the reaction Ru(chd)(CO)3* + O* → Ru(chd)(CO)2* + CO2* on Ru(10-11), chd: 1,3-cyclohexadiene by rev-vdW-DF2 (remark: this method missed its lab check; only an estimate, as no saddle converged) => activation barrier from the separately adsorbed reactants 1.65 eV